GaInZrTa (P4mm, No. 99) by r²SCAN -> density 10.01 g/cm³, avg. NN distance rNN 2.878 Å, lattice parameter a 3.004 Å, lattice parameter c 8.400 Å, average distance d_avg from Ga to the 12 nearest atoms 2.900 Å
AuPd3Ni2 (Cmmm, No. 65) by GGA-PBEsol -> density 12.79 g/cm³, avg. NN distance rNN 2.623 Å, lattice parameter a 3.829 Å, b-axis lattice constant 11.40 Å, lattice parameter c 3.769 Å, average distance d_avg from Ni to the 12 nearest atoms 2.673 Å
1T-TaS2 by r2SCAN+D3(BJ) -> density 7.013 g/cm³, avg. NN distance rNN 2.464 Å, lattice parameter a 3.363 Å, lattice parameter c 5.925 Å, average distance d_avg from Ta to the 6 nearest atoms 2.464 Å [measured: density = 7.1 g/cm³ (1s, pycnometry), a = 3.36, c = 5.9 Å (octahedral coordination)]
BiSr2Br (R-3m, No. 166) by HSE -> density 5.028 g/cm³, avg. NN distance rNN 3.331 Å, lattice parameter a 4.866 Å, lattice parameter c 22.43 Å, average distance d_avg from Bi to the 6 nearest atoms 3.285 Å
Pd2Ni2GeSi (P4mm, No. 99), 1 + 1 superlattice by r²SCAN -> density 8.351 g/cm³, avg. NN distance rNN 2.366 Å, lattice parameter a 3.975 Å, lattice parameter c 5.423 Å, average distance d_avg from Ni to the 9 nearest atoms 2.571 Å, average distance d_avg from Pd to the 9 nearest atoms 2.649 Å
ordered YSn0.5Ge0.5 (C2/m, No. 12), 2 + 2 superlattice by r²SCAN -> density 6.101 g/cm³, avg. NN distance rNN 2.900 Å, lattice parameter a 11.10 Å, b-axis lattice constant 4.381 Å, lattice parameter c 8.267 Å, conventional-cell β 90.39 degrees
Al2Ni4Ru2C (P4/mmm, No. 123) by r²SCAN -> density 8.034 g/cm³, avg. NN distance rNN 2.182 Å, lattice parameter a 3.747 Å, lattice parameter c 7.402 Å, avg. NN distance (Ru) 1.934 Å
HgZnCd2S4 (Pm, No. 6), 1 + 1 superlattice by r²SCAN -> density 5.346 g/cm³, avg. NN distance rNN 2.443 Å, lattice parameter a 7.076 Å, b-axis lattice constant 4.066 Å, lattice parameter c 7.094 Å, conventional-cell β 109.6 degrees
AlNb6Sb (Pm-3, No. 200), 1 + 1 superlattice by r²SCAN -> density 8.178 g/cm³, avg. NN distance rNN 2.643 Å, lattice parameter a 5.234 Å, average distance d_avg from Al to the 12 nearest atoms 2.911 Å, average distance d_avg from Sb to the 12 nearest atoms 2.941 Å
Hf3SnN (Cmcm) by r²SCAN -> density 12.69 g/cm³, avg. NN distance rNN 2.387 Å, lattice parameter a 3.358 Å, b-axis lattice constant 11.77 Å, lattice parameter c 8.851 Å, average distance d_avg from Sn to the 8 nearest atoms 2.943 Å
Ni2Al3 (I4/mmm) by r²SCAN -> density 5.284 g/cm³, avg. NN distance rNN 2.459 Å, lattice parameter a 2.970 Å, lattice parameter c 14.13 Å, average distance d_avg from Ni to the 14 nearest atoms 2.690 Å [measured: Ni2Al3 (P-3m1): density = 4.9 g/cm³]
LiNi3 (Pm-3m, No. 221) by r²SCAN -> density 7.194 g/cm³, avg. NN distance rNN 2.463 Å, lattice parameter a 3.483 Å, average distance d_avg from Ni to the 12 nearest atoms 2.463 Å
MnAsTe2 (R-3m, No. 166), 4 + 4 superlattice by GGA-PBEsol -> density 6.806 g/cm³, avg. NN distance rNN 2.812 Å, lattice parameter a 3.976 Å, lattice parameter c 82.37 Å, average distance d_avg from As to the 6 nearest atoms 2.944 Å, average distance d_avg from Mn to the 6 nearest atoms 2.794 Å
CMo2 (P-3m1, No. 164) by r²SCAN -> density 9.008 g/cm³, avg. NN distance rNN 2.114 Å, lattice parameter a 3.056 Å, lattice parameter c 4.649 Å, average distance d_avg from Mo to the 3 nearest atoms 2.114 Å [measured: density = 9.06 g/cm³ (Mo2C type, hexagonal, x-ray), a = 3.002, c = 4.729 Å (Mo2C type, pseudohexagonal)]
Pt3Ni3Ti4 (Amm2, No. 38), 1 + 1 superlattice by r²SCAN -> density 11.08 g/cm³, avg. NN distance rNN 2.534 Å, lattice parameter a 4.426 Å, b-axis lattice constant 13.88 Å, lattice parameter c 4.649 Å, average distance d_avg from Pt to the 12 nearest atoms 2.727 Å
CuInSeS (P-4), 2 + 2 superlattice by r²SCAN -> density 5.263 g/cm³, avg. NN distance rNN 2.391 Å, lattice parameter a 5.661 Å, lattice parameter c 11.40 Å, average distance d_avg from Se to the 4 nearest atoms 2.517 Å, average distance d_avg from S to the 4 nearest atoms 2.408 Å